Simulation summary

[r2SCAN+rVV10] CeAg3Br8 (R-3m): Ag 4d contribution to N(EF) in states per eV per Ag atom = 0.85, Ce 5d contribution to N(EF) in states per eV per Ce atom = 0.10, Ce 4f contribution to N(EF) in states per eV per Ce atom = 0.31, Br 4p contribution to N(EF) in states per eV per Br atom = 0.63
[r2SCAN meta-GGA] La2Pt3Al4Sn (P-4m2): spectral extent of optical hyperbolicity = 0.00 eV, mean imaginary part of the interband dielectric function from 800 to 2500 nm = 34
[r2SCAN meta-GGA] Mg8Pt2Zn (Immm): absorptive part of the interband relative permittivity at 3 eV = 9.0, absorptive part of the interband relative permittivity at 5 eV = 2.6
[r2SCAN meta-GGA] NaCdAlF6 (Pnma): formation enthalpy = -3.24 eV atom⁻¹
[r2SCAN+U] KCdPuCl6 (P-31c): Cd–Cl nearest-neighbor distance = 2.65 Å, Pu–Cl nearest-neighbor distance = 2.74 Å, K–Cl nearest-neighbor distance = 3.15 Å
[r2SCAN meta-GGA] Ni5S4 (I-42m): nickel 3d occupation number per atom = 8.7, mean energy of the filled nickel 3d states measured from the Fermi level = -2.21 eV, sulfur 3p occupation number per atom = 4.6, mean energy of the filled sulfur 3p states measured from the Fermi level = -5.15 eV
[r2SCAN meta-GGA] InAsO4·H2O (P-1): indium 5s occupation number per atom = 0.5, DOS-weighted average of E − E_VBM over occupied In 5s states = -5.63 eV, indium 5p occupation number per atom = 0.7, DOS-weighted average of E − E_VBM over occupied In 5p states = -3.83 eV, hydrogen 1s occupation number per atom = 0.4, DOS-weighted average of E − E_VBM over occupied H 1s states = -6.90 eV
[r2SCAN+rVV10] Cs3AlP2 (P21/c): CBM effective mass = 0.41 m₀
[r2SCAN meta-GGA] YPt2GaSi (P4/nmm): B0 = 154 GPa
[r2SCAN+rVV10] Ag2AsSe5 (P1): nearest-neighbour Se–Se distance = 2.32 Å, As–Se nearest-neighbor distance = 2.35 Å, Ag–Se nearest-neighbor distance = 2.55 Å
[r2SCAN+U] zircon-type USiO4: ρ = 7.14 g/cc; vs observed: density 7.185 g/cm³ (coffinite, zircon type, from X-ray cell)
[r2SCAN meta-GGA] RhPdCuGa (F-43m): unscreened Drude plasma energy = 5.28 eV, lowest plasmon energy ħω_pl = 14.22 eV, plasmonic quality factor −ε1/ε2 at 633 nm = 0.01, solar absorptance αs (opaque) = 42 %, VLT (10 nm film) = 24 %, mean imaginary part of the interband dielectric function from 800 to 2500 nm = 24
[r2SCAN meta-GGA] Tl2BaRuF8 (P2/m): formation enthalpy = -2.53 eV atom⁻¹
[r2SCAN meta-GGA] Na2Cu2PaSe4 (C2/m): CBM effective mass = 2.60 m₀
[r2SCAN meta-GGA] Ta3Al2N (P4132): absorptive part of the interband relative permittivity at 0.5 eV = 106, absorptive part of the interband relative permittivity at 0.75 eV = 50, absorptive part of the interband relative permittivity at 1 eV = 42, absorptive part of the interband relative permittivity at 1.25 eV = 30, absorptive part of the interband relative permittivity at 1.5 eV = 22, absorptive part of the interband relative permittivity at 2 eV = 24
[r2SCAN meta-GGA] Zr2PTe (R3m): unscreened plasma frequency = 4.53 eV, vF,rms = 5.73 ×10⁵ m/s, ρ0λ product = 14.1 ×10⁻¹⁶ Ω m², minimum unscreened plasma frequency = 4.51 eV, ħω_p (max) = 4.57 eV, figure of merit ρλ along the optimal transport axis = 13.3 ×10⁻¹⁶ Ω m²
[r2SCAN shifted to the HSE06 gap+SOC] Pa2TeCl8 (C2/m): long-wavelength index of refraction = 2.07, ε∞ = 4.29, n(589 nm) = 2.35, static electronic birefringence = 0.487, optical birefringence at 589 nm = 0.834, threshold energy for direct absorption of 1 per micrometer = 1.69 eV
[r2SCAN meta-GGA] ScRh2B2 (I4/mmm): unscreened plasma frequency = 5.42 eV, vF,rms = 6.09 ×10⁵ m/s, ρ0λ product = 10.9 ×10⁻¹⁶ Ω m², minimum unscreened plasma frequency = 4.77 eV, ħω_p (max) = 6.53 eV, figure of merit ρλ along the optimal transport axis = 7.65 ×10⁻¹⁶ Ω m²
[r2SCAN meta-GGA] CoRh12Pt3 (P4/mmm): largest spin magnetic moment in an atom-centered sphere = 2.30 Bohr magnetons
[r2SCAN+rVV10 shifted to the HSE06 gap] Al3Te3I (Pnma): computed absorption edge offset above Eg = 0.11 eV, threshold energy for direct absorption of 10 per micrometer = 3.37 eV, direct absorption coefficient at 589 nm = 0.00 per μm, ideal solar cell efficiency η (thickness L = 0.5 μm, direct absorption) = 9.1 %
[r2SCAN+rVV10 shifted to the HSE06 gap] ordered Mg0.25Cd0.5Zn0.25Te (I-4): real part of the refractive index at 589 nm with the electric field perpendicular to c = 2.91, refractive index along the c axis at 589 nm = 2.89
[r2SCAN meta-GGA] EuIr4In2Ge4 (I-42m), europium-151 Mössbauer spectra: chemical isomer shift of europium with respect to EuF3 = -10.6 mm/s, eQV_zz(Eu) = 6.45 mm/s, electric field gradient Vzz at Eu = 5.13 ×10²¹ V/m², Eu quadrupolar asymmetry parameter ηQ = 0.00
[r2SCAN+rVV10 shifted to the HSE06 gap] K2NaLuP2 (Ibam): long-wavelength index of refraction = 2.31, ε∞ = 5.35, n(589 nm) = 2.55, static electronic birefringence = 0.141, optical birefringence at 589 nm = 0.211, threshold energy for direct absorption of 1 per micrometer = 2.78 eV
[r2SCAN+rVV10] KInBr3 (P-3): hole effective mass in the ab plane = 2.2 m₀, hole effective mass along the c axis = 10 m₀
[r2SCAN shifted to the HSE06 gap] NaNdCu2F8 (I422) (remark: 4f levels left out): threshold energy for direct absorption of 1 per micrometer = 5.66 eV, computed absorption edge offset above Eg = 0.08 eV, threshold energy for direct absorption of 10 per micrometer = 5.88 eV, direct absorption coefficient at 589 nm = 0.00 per μm, ideal solar cell efficiency η (thickness L = 0.5 μm, direct absorption) = 0.0 %
[r2SCAN meta-GGA] MnFe2NiN (P4/mmm): volume = 11.1 Å³/atom
[r2SCAN meta-GGA] TbAlTeO6 (P312): CBM effective mass = 0.56 m₀
[r2SCAN meta-GGA] La2Rh4Sn3 (Cmce): La 5d contribution to N(EF) in states per eV per La atom = 0.52, La 4f contribution to N(EF) in states per eV per La atom = 0.080, Rh 4d contribution to N(EF) in states per eV per Rh atom = 0.49, Sn 5s contribution to N(EF) in states per eV per Sn atom = 0.043, Sn 5p contribution to N(EF) in states per eV per Sn atom = 0.43
[r2SCAN meta-GGA] TiNb2Rh9 (P4/mmm): volume = 14.3 Å³/atom
[r2SCAN meta-GGA] Fe4Co8GaSi3 (R-3m): logarithmic volume derivative of the magnetic moment = 0.27, bulk modulus = 227 GPa
[r2SCAN meta-GGA] NH4FrF2 (Pnma): volume = 13.3 Å³/atom
[r2SCAN meta-GGA] Ba2Au6Ga (P-3m1): Ba 5d contribution to N(EF) in states per eV per Ba atom = 0.35, Au 5d contribution to N(EF) in states per eV per Au atom = 0.070, Ga 4s contribution to N(EF) in states per eV per Ga atom = 0.12, Ga 4p contribution to N(EF) in states per eV per Ga atom = 0.43